Simulation summary

r²SCAN with semicore states gives an O atom (bonded to 2 In and 1 Ga at 1.87 to 2.11 Å) in amorphous InGaZnO4 of low density (5.53 g/cm³) (defect-free, quenched sample 4) (remark: such values missed their lab check; a learned potential made the glass) a ¹⁷O QCC (C_Q) of 2.44 MHz. HSE06 + Boltzmann transport with a constant mean free path gives Sc₄Rh₇Ge₆ (Im-3m, cubic) (at the r2SCAN equilibrium geometry) (remark: the same calculation in r2SCAN missed its lab check) an apparent carrier concentration from the magnitude of the mean Hall coefficient at 295 K of 1.82 ×10²² cm⁻³ and a Hall mobility per nm of mean free path at 295 K of 1.50 cm2/V·s. CCSD(T)//ωB97X-D3(BJ) predicts that gaseous InH(NH2) (name: amidohydridoindium) (remark: not checked against measurements) has a first vertical ionization energy of 7.72 eV and a vertical electron affinity of 1.11 eV. HSE06-D3(BJ)//r²SCAN+rVV10 gives the etch step (*O)2SiF2 + HF(g) + H2O(g) → (*O)SiF3 + *OH + H2O(g) (HF breaking the Si-O back bond, with H2O as the proton's relay; once the site has reacted with 1 HF) on hydroxylated α-cristobalite SiO₂(101) with 4.9 single silanols per nm² (surface area of 1.63 nm² per cell) (remark: r2SCAN+rVV10 missed its lab check on barriers; the saddle may be that of another motion) an activation energy Ea, referenced to the adsorbed state of 0.88 eV, a ΔETS (relative to the separated reactants) of -0.35 eV, a transition-state energy relative to the adsorbed products of 0.54 eV and an effective barrier including desorption, defined as the largest rise from any state to a later state of 0.96 eV. PBE0-D3(BJ) on r²SCAN+rVV10 geometries predicts that one H2 molecule in a-SiC:H (42 at.% H, Si₄₀C₄₄H₆₀) (most favorable site in one cell, center to nearest glass atom 2.15 Å before insertion, shortest contact after insertion 2.08 Å for H–H) (remark: not checked against measurements; the glass is a bond-switching model) has an incorporation energy relative to the isolated gas species (negative if bound) of -0.06 eV. r²SCAN+rVV10 gives a freestanding (0001)-oriented film of wurtzite AlN (P63mc, 6 cation layers thick) (2×2 slab model with a 33 Å² cross section, F⁻/H⁺ added to the positive/negative side, 3 per side) (remark: not checked against measurements; sensitive to the arrangement of H; the k-mesh can miss a band edge) an ionisation potential at the positive polar surface of 9.29 eV, an ionization potential (IP) of the negative polar face of 3.91 eV, a χ (P⁺ surface) of 6.16 eV, an electron affinity of the negative polar surface of 0.79 eV and a calculated band gap (counting any surface states) of 3.12 eV. r²SCAN ΔSCF on r²SCAN+rVV10 geometries predicts that a Cl atom (bonded to Mo) of intact adsorbed MoCl5 on bare Ru(0001) (coverage 0.99 per nm²) (remark: its lab check passed, but had no case like this; a charge-transfer final state, so the main line may lie higher) has a Cl 2p3/2 BE (vs. EF, one-point calibration to experiment) of 197.19 eV. PBE0-D3(BJ)//ωB97X-D3(BJ) gives dissociative electron ionisation of an isolated CBr₂I₂ molecule into CBr₂I⁺, atomic iodine and 2 outgoing electrons a thermochemical threshold Eth(0 K) of 9.24 eV. ωB97M-V/C-PCM//B3LYP-D4 predicts that rupture of the Si–O linkage of Si(OSiH₃)₂(OH)-OSiH₃ (a molecular model of SiO₂) on attack by HF together with HCl in water (3 additional explicit water molecules, 1 M preassociated etchant, associative pathway) (remark: this method missed its lab check; in ωB97M-V/SMD it lies below a neighboring minimum, so is no barrier from that side; a structure keeps a stray imaginary mode) has a Gibbs free energy change at 25 °C from the isolated reactants to the third transition state (transfer of hydrogen) of 37.2 kJ mol⁻¹. r²SCAN+rVV10 predicts that 2D SnS (monolayer, SnS prototype) (zigzag strain: +4%, armchair axis: fixed, ions relaxed, initial structure: polar) (remark: not checked against measurements) has a lattice constant along the armchair (AC) axis of 4.336 Å, an in-plane lattice constant along zigzag of 4.123 Å, a distance between the top and bottom atomic planes of 2.89 Å, an off-centre shift of the cations in the armchair direction of 0.453 Å, an in-plane 2D polarization of 326 pC/m and a cation effective charge over the full polar displacement of 4.0 e. transition-state theory on rev-vdW-DF2//r²SCAN+rVV10 gives Mo(CO)6 adsorbed on Si(100)-(2×1) with one Si–OH and one Si–H per dimer and all Si–OH sites along the same edge of the row (10 Pa gas pressure, 1.18 nm² cell) (remark: not checked against measurements) a log10 of the fractional coverage of physisorbed or chemisorbed intact molecules in equilibrium with the gas at 250 °C, not counting reactions of -10.0. transition-state theory on r²SCAN+rVV10 with PBEsol's prefactor predicts that a single adsorbed molybdenum atom on (111)-oriented rhodium strained 1.5% in biaxial tension (remark: not checked against measurements; the slab's magnetism may be an artefact) has a hopping rate per path in the easiest direction at 25 °C of 75000 s⁻¹, a hopping rate per path in the easiest direction at 100 °C of 2.6e+06 s⁻¹, a hopping rate per path in the easiest direction at 250 °C of 1.5e+08 s⁻¹ and a hopping rate per path in the easiest direction at 400 °C of 1.4e+09 s⁻¹. r²SCAN+rVV10//rev-vdW-DF2 predicts that Al(CH3CH(CH2)CH3)2Cl adsorbed on Al/Ir-terminated IrAl(110) (remark: the same calculation in rev-vdW-DF2 missed its lab check; an adsorbate has partly split) has a binding energy to the surface (negative if bound) of -2.62 eV and an E_f (vs. Al(s), CH₄(g), HCl(g), H₂(g)) of 2.00 eV. GGA-PBEsol predicts that wurtzite-structure AlN containing 4.17 at.% boron and 4.17 at.% lanthanum relative to total cations (stress-free, Al₄₄B₂La₂N₄₈ SQS supercell, one configuration, monodomain) (remark: the same calculation in r2SCAN+rVV10 missed its lab check) has a piezoelectric strain coefficient d33 of 6.7 pm/V, a piezoelectric strain coefficient d31 of -2.8 pm/V, a piezoelectric strain coefficient d15 of -4.5 pm/V and a d33,f (clamped film, along c) of 4.85 pm/V. HSE06-D3(BJ)//r²SCAN+rVV10 predicts that the reaction Si2H6(g) → SiH3* + SiH3* (dissociative adsorption; SiH3 goes to the As atom and SiH3 to the Si atom) at the two atoms of one dimer (bare Si and bare As) on otherwise H-covered Si(001)-2×1 (2.36 nm² cell) (remark: r2SCAN+rVV10 missed its lab check on barriers; its electronic state is in doubt) has a reverse barrier of 0.80 eV. rev-vdW-DF2 predicts that the surface reaction SiI₃N(C(CH₃)(NCH(CH₃)₂))(CH(CH₃)₂)(ads) → iPr-amd(ads) + SiI₃(ads) on the Co/Si termination of CoSi(100) (iPr-amd: N,N'-diisopropylacetamidinate) (remark: this method missed its lab check; an adsorbate has partly split; a lower, chelated state may have been missed; only an estimate, as no saddle converged) has an ETS − EIS, with the adsorbed reactant as initial state of 1.87 eV. optB88-vdW//rev-vdW-DF2 predicts that the surface reaction SiClI₂_ads → SiClI_ads + I_ads on tetragonal MoSi₂(110) terminated by both Mo and Si atoms (remark: not checked against measurements) has a reaction energy E_rxn, non-interacting separate adsorbates of 0.16 eV. RPBE on r²SCAN geometries gives a manganese dopant on a titanium site (Mn_Ti) in TiAlN₂ (I4₁/amd, tetragonal) (ordered phase of the alloy) a local magnetic moment on Mn of 2.87 μB. rev-vdW-DF2 on r²SCAN+rVV10 geometries predicts that the reaction Ta-O + NH3 → Ta-NH2 + H-O of one molecule with one Ta-O bond in glassy Ta₂O₅ (for cleavage of one 2.04 Å bond selected for a low transition-state energy, where the attacked Ta has 6 O neighbors and the departing O has 2 Ta neighbors, with an Ta–O–Ta angle of 110°) (remark: barely checked against measurements; a learned potential made the glass; other bonds change too; probably about 0.2 eV too low, to judge by coupled cluster on molecules; the search is unsure in glasses with a metal; the attacked bond doesn't fully break) has a reaction barrier measured from the free molecule and the empty glass of 0.45 eV. ωB97X-D3(BJ) predicts that the gas-phase formation of Ni(CH₂CHCH₂)(HCOO) and CH₃CHCH₂ from Ni(CH₂CHCH₂)₂ and HCOOH by protonolysis has a r(Ni–C) of the reacting bond in the first reactant of 1.97 Å, a first-reactant Mayer bond order for the Ni–C bond that undergoes reaction of 1.75, a q_Hirshfeld(Ni) in the first reactant of 0.10 e, a bond distance d(H–O) (reactant 2, reacting bond) of 0.97 Å and a MBO(H–O) for the reacting bond in the second reactant of 0.95. ωB97M-V//ωB97X-D3(BJ) predicts that the complex formed between Si(CH₃)₃(OCH₃) and SiH₃OH in the gas phase before they react to yield Si(CH₃)₃(OSiH₃) and CH₃OH (singlet; second reactant: a molecular model of a lone silanol, in its smallest model; surface modeled: silica) (remark: not checked against measurements) has an enthalpy at 298 K with respect to the infinitely separated reactants of -29.2 kJ mol⁻¹. HSE06 on r²SCAN geometries gives a Zn atom (neighbours O at 1.91, 1.98, 2.02 and 2.09 Å; H at 1.83 Å; nearest metal Zn at 2.87 Å; 1.83 Å from the defect) at interstitial H (charge 0; as H on metal; nearest metals Zn at 1.8 Å, Zn at 1.9 Å, Zn at 2.6 Å, Ga at 2.6 Å and Zn at 3.0 Å) in In-Ga-Zn oxide (amorphous, 2:1:3 metal atomic ratio) (remark: a learned potential made the glass; the structure isn't a minimum in HSE06; this form is never the stable one in HSE06) a s-projected atomic spin population (PAW sphere) of -0.004 electrons, an atomic p spin population (PAW sphere) of 0.006 electrons and a d-orbital spin population in the atom's PAW sphere of 0.042 electrons. r²SCAN+rVV10//rev-vdW-DF2 predicts that the elementary step HCl* → Cl* + H* on O/Ir(111) (O precoverage 5.8 nm⁻²) (in-plane cell area 1.03 nm²) (remark: the same calculation in rev-vdW-DF2 missed its lab check on clean surfaces' barriers; an adsorbed state may be short-lived) has an ETS − EIS, with the adsorbed reactant as initial state of 0.21 eV. r²SCAN with HSE06 band edges predicts that a fluorine interstitial defect (Fᵢ) in cubic diamond (carbon) (remark: a lower state may be missing; not converged with the cell's size) has a zero-phonon line energy E_ZPL for capture of a hole by the defect with charge -1 of 5.04 eV, an E_rel (h⁺ capture at q = -1) of 0.20 eV, a mean phonon energy Eph for capture of a hole by the -1 charge state of 136 meV, a lower-bound Huang-Rhys factor for capture of a hole by the defect with charge -1 of 1.5, a ΔEb (classical, nonradiative hole capture, q = -1) of 28.58 eV and an emission FWHM at 300 K for hole capture in charge state -1 of 0.39 eV.